According to CCSD(T)//ωB97X-D3(BJ), the gas-phase dissociation SnH3(NHMe) → SnH2(NHMe) + H (remark: not checked against measurements) has a BDE at 0 K of 3.07 eV.
According to transition-state theory on HSE06-D3(BJ)//r²SCAN+rVV10, the reaction GaCl3(g) + NH2* → NH(GaCl2)* + HCl(g) (exchange with a surface group; the two bonds swap partners) at a surface Ga atom on otherwise H-covered GaN(0001) (H on three top atoms in four, a neighbouring Ga bears H, 1.05 nm² cell) (remark: not checked against measurements; the products lie above the transition state; the surface rearranged as it relaxed) has a common logarithm of the rate constant in s⁻¹ for the adsorbed reactant to cross the barrier at 700 °C of 4.7, a common logarithm of the rate constant in s⁻¹ for the adsorbed reactant to cross the barrier at 900 °C of 6.2 and a common logarithm of the rate constant in s⁻¹ for the adsorbed reactant to cross the barrier at 1100 °C of 7.2.
According to HSE06 (relaxed in HSE06) + transition-state theory with r²SCAN prefactors, an O vacancy in amorphous In-Ga-Zn oxide (In:Ga:Zn = 1:4:1) (174-atom sample no. 5) (remark: a learned potential made the glass; not checked against measurements) has a log₁₀(D / cm² s⁻¹) at 100 °C for E_F = E_CBM, including trapping at q = 0 of -27.5, a log₁₀(D / cm² s⁻¹) at 200 °C for E_F = E_CBM, including trapping at q = 0 of -21.8, a log₁₀(D / cm² s⁻¹) at 300 °C for E_F = E_CBM, including trapping at q = 0 of -18.1 and a log₁₀(D / cm² s⁻¹) at 400 °C for E_F = E_CBM, including trapping at q = 0 of -15.5.
According to r²SCAN+rVV10, pseudomorphic Ag/Nb(110) (remark: this method missed its lab check on wetting) has a ΔE per atom for adding monolayer 1 from unstrained bulk metal (< 0 for wetting) of -0.34 eV, a ΔE_f (ML 2) per atom vs. unstrained bulk metal of -0.08 eV, a ΔE_f (ML 3) per atom vs. unstrained bulk metal of 0.06 eV, a change in surface energy on adding the first monolayer, relative to the bulk metal of -0.70 J m-2, a mean adatom binding energy in the first ML, gas-phase atom reference (positive = bound) of 3.51 eV and an energy per film atom to move the first monolayer from on top of the substrate to just below its top layer of 1.15 eV.
According to r2SCAN meta-GGA, the threading screw (c-type) dislocation in InN in P63mc (Burgers vector [0001], line along [0001], core structure: double 6 ring, with its middle columns unbonded, dipole array with cores 21 Å apart) (remark: not checked against measurements) has a (ΔV/V_bulk)_min of the atomic Voronoi cells at the core of -3.4 % and a most positive relative deviation of a core atom's Voronoi cell volume from its bulk value of 9.8 %.
At the CCSD(T)//PBE0-D3(BJ) level, the gas-phase reaction MgCpPh → MgCp + Ph (remark: not checked against measurements) shows a bond dissociation enthalpy at 298 K of 311.1 kJ mol⁻¹.
According to PBEsol (partly with r²SCAN force constants) + T-matrix, a Sb_Si center in 4H-SiC (polytype 4H, h site of the Si sublattice, defect charge +1) (remark: not checked against measurements; the defect's scattering is probably a little low; a weak resonance can come from the cell's size; from a small supercell, whose images affect the defect strongly) has a resonance frequency for phonon scattering of 4.6 THz.
According to B3LYP-D4/C-PCM with no outer waters, aqueous [CrF(H2O)5]⁺ (octahedral, quintet) has a length of the Cr–F bond of 1.914 Å, a shortest Cr–O_w bond distance of 2.113 Å and a maximum Cr–O distance to coordinated water of 2.483 Å.
According to r2SCAN meta-GGA, an O atom (bonded to 2 In and 1 Ga at 1.82 to 2.10 Å) in amorphous multicomponent oxide with In, Ga and Zn cations in a mole ratio of 3:1:2 (non-defective cell, melt-quench realization 2) (remark: such values missed their lab check; a learned potential made the glass) has a C_Q(¹⁷O) of 4.66 MHz and an EFG asymmetry parameter η of 0.31.
At the PBE0-D3(BJ)/SMD//B3LYP-D4 level, F⁻-promoted hydrolytic cleavage of the Si–N bond of SiF₃-N(SiH₃)₂ (a cluster representing silicon nitride) in water (with 3 extra explicit water molecules and 1 M etchant, via an associative route) (remark: this method missed its lab check; in ωB97M-V/SMD it lies below a neighboring minimum, so is no barrier from that side) shows a TS3 Gibbs energy vs. free reactants (2 H transfers, 25 °C) of 20.9 kJ mol⁻¹, a ΔG(TS5) vs. separated reactants (H transfer, 25 °C) of 9.0 kJ mol⁻¹ and a ΔG(TS6, Si–N cleavage) vs. separated reactants at 25 °C of 7.0 kJ mol⁻¹.
At the r²SCAN+rVV10 on rescaled PBEsol geometries level, the close-packed A-step edge (square microfacet) on the (111) face of Pb in No. 225 (one atomic layer in height, derived from (223) without reconstruction, steps separated by terraces of width 14.1 Å) (remark: rough, as it depends on the slab's thickness; such dipoles came out smaller than the few measured ones) shows a dipole moment per step-edge period μ_step (positive for a work function decrease) of -0.031 D.
At the PBEsol (partly with r²SCAN force constants) + T-matrix and Boltzmann transport level, a W_Al center in wurtzite AlN in No. 186 (defects with charge +1 and 2 unpaired electrons, no phonon scattering by free carriers, mean over crystal directions) (remark: the same calculation in r2SCAN missed its lab check on dopants that give free carriers; the defect's scattering is probably a little low; leaves out scattering by the defect's spin or reorientation) shows a number density of defects degrading the 300 K lattice thermal conductivity by 10% of 1.4e+18 cm⁻³ and a number density of defects degrading the 300 K lattice thermal conductivity by 50% of 3.3e+19 cm⁻³.
According to HSE06 hybrid DFT, an Al_Hf center in monoclinic HfO₂ in No. 14 (charge 0, spin 1/2, about C1 symmetry, nucleus: O with 3 Hf at 2.04 to 2.17 Å, 2.74 Å from the atom with the most spin) (remark: a lower, rearranged state exists) has an isotropic ¹⁷O hyperfine constant A_iso of -8.98 MHz, a ¹⁷O dipolar hyperfine coupling T (A∥ = a_iso + 2T) of -7.16 MHz, a ¹⁷O C_Q of 1.25 MHz, an EFG asymmetry parameter η of 0.77, a net spin within the atom's Voronoi cell of 0.039 electrons and a s contribution to the site's PAW-sphere spin magnetisation of 0.001 electrons.
At the rev-vdW-DF2//r²SCAN+rVV10 level, the etch step (*Si)2SiCl2 → the surface without it + SiCl2(g) (SiCl2 leaving; once the site has reacted with 1 HCl) on Si(111), with one Cl on each top Si atom (1.15 nm² cell) (remark: r2SCAN+rVV10 missed its lab check on desorption; includes the strain of a crowded layer) shows a ΔE_rxn (to separated products) of 1.68 eV and a desorption energy (E_des) of the gas-phase product of 0.38 eV.
According to DFT-LDA, the layered hexagonal polymorph of Al₀.₆₇Sc₀.₃₃N (kept unbuckled) with calcium on 6.25% of the metal sites and 2.08% of the nitrogen sites vacant for charge balance (zero external stress, random alloy modelled by one Al₂₉Sc₁₆Ca₃N₄₇ SQS) (remark: not checked against measurements) has an a of 3.463 Å and a c lattice parameter of 4.254 Å.
At the rev-vdW-DF2//r²SCAN+rVV10 level, the reaction CHO2* + H2 → HCOOH + H* at a full inhibitor layer of HCOOH (bound by HCOOH + OH* → CHO2* + H2O; 4.1 per nm²) on non-crystalline SiO₂ with 4.1 surface OH groups per square nanometer (A = 1.45 nm² per cell) (remark: r2SCAN+rVV10 missed its lab check on layers' densities and losses; one patch of a glass that a learned potential made; the slab has a lower form) shows a surface reaction barrier starting from the adsorbed state of 1.13 eV, an apparent barrier (transition state vs. separated reactants) of 1.05 eV, a ΔE, separated reactants → adsorbed products of 0.40 eV, a reaction energy from the separated reactants to the separated products of 0.84 eV and a product desorption energy of 0.44 eV.
At the r²SCAN+rVV10 level, 7-ML WSe₂ with AbA/BcB/CaC/AbA/BcB/CaC/AbA interlayer registry (registry given bottom first, anions in caps) (remark: not checked against measurements) shows a contribution of layer 6 from the bottom to the valence band maximum of 44 %, a contribution of layer 7 from the bottom to the valence band maximum of 16 %, a conduction band minimum at 0.56 of the way along Γ–K relative to the top vacuum level of -4.027 eV, a layer-resolved CBM weight (layer 1, numbered bottom to top) of 23 %, a layer-resolved CBM weight (layer 2, numbered bottom to top) of 38 % and a layer-resolved CBM weight (layer 3, numbered bottom to top) of 26 %.
At the r²SCAN+rVV10 level, a polar o-phase (Pca21) HfO₂ (001) film with 6 layers of metal ions and vacuum on both sides (polar c axis, 1×2 supercell, 2 OH⁻ adsorbed on the positive surface and as many H⁺ on the negative, 2 In substituting for Hf and 1 O vacancy, all per 52 Å² cell, dopants in the central layers) (remark: not checked against measurements; sensitive to the arrangement of H; the k-mesh can miss a band edge) shows an ionisation energy E_I on the P+ side of 6.68 eV, an ionization potential of the negatively polarized surface of 7.06 eV, an electron affinity (positive polarization face) of 2.53 eV, an EA of the negatively polarized surface of 2.91 eV and a calculated VBM–CBM gap (counting any surface states) of 4.15 eV.
At the r²SCAN+rVV10 level, SiH(NMe2)3 adsorbed on amorphous Al2O3 with 7.2 F per nm² (non-dissociative adsorption, θ = 0.90 nm⁻²) (remark: not checked against measurements; one small patch, and a learned potential made the glass; the surface is metastable, as it has a lower form) shows an energy of adsorption, negative when adsorption is favorable of -1.90 eV.
According to RPBE//r²SCAN+rVV10, the ligand transfer F* + Al(CH3)3 → CH3* + AlF(CH3)2, which hands CH3 to a top Ga atom (originally bonded to 3 F and 2 O; already with 2 CH3 in place of as many F; already 2.8 Å from its original site) on fluorinated (010)-oriented beta-phase Ga₂O₃, fluorine areal density 11.6×10¹⁴ cm⁻² (surface area of 1.37 nm² per cell) (remark: not checked against measurements; the surface is metastable, as it has a lower form) has an adsorption energy before reaction (negative if bound) of -0.08 eV.
At the GGA-PBEsol level, Si-doped monoclinic HfO₂ (P21/c) with 6.25% of cation sites substituted (epitaxial constraint: polar phase (001), biaxial strain -1%, orientation of lowest energy for this phase, 1 SQS, Hf₃₀Si₂O₆₄) (remark: not checked against measurements) shows a direction-averaged clamped-strain static permittivity of 18.7, an out-of-plane static permittivity at fixed strain, long axis along the film normal and twofold axis in plane of 16.8, a direction-averaged optical permittivity of 4.87, a smallest principal static relative permittivity, strain-clamped of 16.2, a second-largest principal static permittivity at constant strain of 17.5 and a highest principal static relative permittivity at constant strain of 22.4.
According to r²SCAN with spin–orbit coupling + Boltzmann transport with a constant mean free path, Al₂Ru₃B₂ in No. 65 (r2SCAN-relaxed structure, c < a < b) (remark: not checked against measurements) has a three-axis average of the transverse orbital MR at a field-mean free path product of 100 T nm of 0.77 %, a three-axis average of the transverse orbital MR at a field-mean free path product of 1000 T nm of 34 %, an orbital magnetoresistance with field parallel to current (average of three axes, B times mean free path = 100 T nm) of 0.21 % and an orbital magnetoresistance with field parallel to current (average of three axes, B times mean free path = 1000 T nm) of 6.9 %.
At the ωB97M-V//ωB97X-D3(BJ) level, Cl atom elimination from Ta(SiH₃)Cl₄ upon gas-phase electron capture to leave the Ta(SiH₃)Cl₃⁻ anion (remark: not checked against measurements) shows an E_th (thermochemical, 0 K) of 1.69 eV.
At the DFT-LDA level, nitrogen-doped HfO₂, monoclinic P21/c polymorph, 3.12% anion-site substitution, 1.56% of O sites vacant as compensation (epitaxially constrained to the polar phase's +2% biaxially strained (001) plane, in its own most stable orientation, Hf₃₂O₆₁N₂ cell) (remark: not checked against measurements) shows a direction-averaged clamped-strain static permittivity of 17.4, a static relative permittivity perpendicular to the film, strain fixed, long and twofold axes in-plane of 19.4, a direction-averaged optical permittivity of 5.05, a smallest principal static relative permittivity, strain-clamped of 14.9, a second-largest principal static permittivity at constant strain of 17.8 and a highest principal static relative permittivity at constant strain of 19.4.